DFT results

Formula	Space group	Theory	Result
Zr<sub>5</sub>N<sub>2</sub>	No. 15	DFT (r2SCAN)	zirconium 4d occupation number per atom 2.8; normalized first moment of the occupied Zr 4d projected density of states about E<sub>F</sub> -1.75 eV; nitrogen 2p occupation number per atom 4.1; normalized first moment of the occupied N 2p projected density of states about E<sub>F</sub> -4.62 eV
Cu<sub>6</sub>Zn<sub>5</sub>Ga	No. 65	DFT (r2SCAN)	gallium 4p occupation number per atom 3.3; normalized first moment of the occupied Ga 4p projected density of states about E<sub>F</sub> -4.10 eV
CaSnGe<sub>2</sub>O<sub>6</sub>	No. 15	DFT (r2SCAN)	tin 5s occupation number per atom 1.6; band center ε_5s − E<sub>VBM</sub> of occupied Sn states -4.01 eV; tin 5p occupation number per atom 1.1; band center ε_5p − E<sub>VBM</sub> of occupied Sn states -3.94 eV; germanium 4s occupation number per atom 0.5; band center ε_4s − E<sub>VBM</sub> of occupied Ge states -9.15 eV
KUSbO<sub>6</sub>	No. 46	DFT (r2SCAN)	potassium 3p occupation number per atom 6.0; band center ε_3p − E<sub>VBM</sub> of occupied K states -11.80 eV; uranium 6d occupation number per atom 1.7; band center ε_6d − E<sub>VBM</sub> of occupied U states -3.23 eV; uranium 5f occupation number per atom 2.4; band center ε_5f − E<sub>VBM</sub> of occupied U states -2.00 eV
zinc carbodiimide (ZnCN<sub>2</sub>)	No. 122	DFT (r2SCAN)	zinc 3d occupation number per atom 9.9; band center ε_3d − E<sub>VBM</sub> of occupied Zn states -5.12 eV; carbon 2p occupation number per atom 1.9; band center ε_2p − E<sub>VBM</sub> of occupied C states -4.90 eV; nitrogen 2p occupation number per atom 4.2; band center ε_2p − E<sub>VBM</sub> of occupied N states -3.80 eV
TiRuF<sub>6</sub>	No. 148	r2SCAN+U	titanium 3d occupation number per atom 1.8; band center ε_3d − E<sub>VBM</sub> of occupied Ti states -6.30 eV; ruthenium 4d occupation number per atom 6.4; band center ε_4d − E<sub>VBM</sub> of occupied Ru states -1.02 eV; fluorine 2p occupation number per atom 5.5; band center ε_2p − E<sub>VBM</sub> of occupied F states -6.24 eV
Yb<sub>2</sub>P<sub>2</sub>O<sub>7</sub>	No. 12	DFT (r2SCAN)	oxygen 2p occupation number per atom 4.7; band center ε_2p − E<sub>VBM</sub> of occupied O states -7.95 eV
NaPbFeO<sub>4</sub>	No. 26	r2SCAN+U	oxygen 2p occupation number per atom 5.0; band center ε_2p − E<sub>VBM</sub> of occupied O states -2.42 eV
Ba<sub>5</sub>Bi<sub>2</sub>O<sub>2</sub>	No. 123	r2SCAN+rVV10	barium 5p occupation number per atom 5.9; band center ε_5p − E<sub>VBM</sub> of occupied Ba states -13.32 eV; bismuth 6s occupation number per atom 1.8; band center ε_6s − E<sub>VBM</sub> of occupied Bi states -9.54 eV; bismuth 6p occupation number per atom 4.8; band center ε_6p − E<sub>VBM</sub> of occupied Bi states -1.05 eV
C13H9Cl2N5	P-1	r2SCAN+rVV10	carbon 2p occupation number per atom 2.7; band center ε_2p − E<sub>VBM</sub> of occupied C states -5.02 eV; hydrogen 1s occupation number per atom 0.7; band center ε_1s − E<sub>VBM</sub> of occupied H states -6.10 eV; nitrogen 2p occupation number per atom 3.0; band center ε_2p − E<sub>VBM</sub> of occupied N states -4.71 eV
Ba<sub>4</sub>AsI<sub>5</sub>	No. 12	r2SCAN+rVV10	iodine 5p occupation number per atom 5.7; band center ε_5p − E<sub>VBM</sub> of occupied I states -2.63 eV
Cs2ZnCrS4	Fddd	r2SCAN+rVV10	sulfur 3p occupation number per atom 4.9; band center ε_3p − E<sub>VBM</sub> of occupied S states -2.35 eV
LiTl<sub>2</sub>SnBr<sub>6</sub>	No. 14	r2SCAN+rVV10	thallium 6s occupation number per atom 2.0; band center ε_6s − E<sub>VBM</sub> of occupied Tl states -4.37 eV; thallium 6p occupation number per atom 0.8; tin 5s occupation number per atom 1.6; band center ε_5s − E<sub>VBM</sub> of occupied Sn states -6.36 eV; tin 5p occupation number per atom 1.7
ZrPtAg	No. 107	DFT (r2SCAN)	zirconium 4d occupation number per atom 3.0; normalized first moment of the occupied Zr 4d projected density of states about E<sub>F</sub> -2.94 eV; platinum 5d occupation number per atom 9.0; normalized first moment of the occupied Pt 5d projected density of states about E<sub>F</sub> -3.58 eV; silver 4d occupation number per atom 9.7; normalized first moment of the occupied Ag 4d projected density of states about E<sub>F</sub> -5.53 eV
NaOH·H2O	Pbca	r2SCAN+rVV10	oxygen 2p occupation number per atom 5.1; band center ε_2p − E<sub>VBM</sub> of occupied O states -2.16 eV; hydrogen 1s occupation number per atom 0.4; band center ε_1s − E<sub>VBM</sub> of occupied H states -5.67 eV
CdH2Se2O8	P21/c	DFT (r2SCAN)	oxygen 2p occupation number per atom 4.9; band center ε_2p − E<sub>VBM</sub> of occupied O states -2.30 eV